Calculated properties

crystal; space group; case; method; remark; result
(110) ZnHfTa2O8 surface; P-421m; -; HSE06, as a correction to r2SCAN; -; "EA (HSE06) 3.77 eV; ionization energy (HSE06) 8.36 eV"
(100) BaCuAl3N4 surface; P-1; -; HSE06, as a correction to r2SCAN; -; "EA (HSE06) -0.54 eV; ionization energy of the lowest-energy surface (HSE06) 2.33 eV"
(20-1) Tl2LaP2S7 surface; C2/m; -; HSE06, as a correction to r2SCAN+rVV10; -; EA (HSE06) 2.97 eV
(001) YAlO3 surface; C2/c; -; HSE06, as a correction to r2SCAN; -; "EA (HSE06) 0.78 eV; ionization energy (HSE06) 7.84 eV"
(01-1) NaBaAl3N4 surface; P-1; -; HSE06, as a correction to r2SCAN; about 1.2 eV more on a face of like energy; "EA (HSE06) -0.98 eV; ionization energy of the lowest-energy surface (HSE06) 2.88 eV"
(210) NaYTiNbO6F surface; P4122; -; HSE06, as a correction to r2SCAN; "a learned potential puts a cut that couldn't be used 0.18 J/m² lower; the crystal distorts in a learned potential"; "EA (HSE06) 2.60 eV; ionization energy of the lowest-energy surface (HSE06) 7.15 eV"
(001) RaBa3SrO(O2)4 surface; I4mm; -; HSE06, as a correction to r2SCAN; -; EA (HSE06) 1.58 eV
(010) K2Ra2BaO4 surface; Cm; -; HSE06, as a correction to r2SCAN; -; "EA (HSE06) 1.34 eV; ionization energy of the lowest-energy surface (HSE06) 3.39 eV"
(010) CsSeH surface; Cmc21; -; HSE06, as a correction to r2SCAN; -; "EA (HSE06) 0.98 eV; ionization energy of the lowest-energy surface (HSE06) 4.74 eV"
(211) pyrochlore Gd2Hf2O7 surface; -; -; HSE06, as a correction to r2SCAN; a learned potential puts a cut that couldn't be used 0.49 J/m² lower; "EA (HSE06) 1.62 eV; ionization energy (HSE06) 6.63 eV"
(010) ordered PbZr0.625Ti0.375O3 surface; Pm; -; HSE06, as a correction to r2SCAN; "from the mean of two faces 0.4 eV apart; a learned potential puts a cut that couldn't be used 0.09 J/m² lower"; "EA (HSE06) 2.21 eV; ionization energy of the lowest-energy surface (HSE06) 5.82 eV"
Ba2SrTi2O7; P4/nmm; (001) surface; HSE06, with the vacuum from r2SCAN; -; "EA (HSE06) 0.54 eV; ionization energy of the lowest-energy surface (HSE06) 3.90 eV"
(132) Cs3LuH6 surface; I4/m; -; HSE06, as a correction to r2SCAN; -; "EA (HSE06) 1.47 eV; ionization energy of the lowest-energy surface (HSE06) 5.29 eV"
Nd3WO6(BO3); P63; (11-20) surface; HSE06, as a correction to r2SCAN; 4f levels left out; EA (HSE06) 1.23 eV
GdLuGaAlO6; P21; (100) surface; HSE06, as a correction to r2SCAN; a learned potential puts a cut that couldn't be used 0.15 J/m² lower; "EA (HSE06) 0.54 eV; ionization energy (HSE06) 7.25 eV"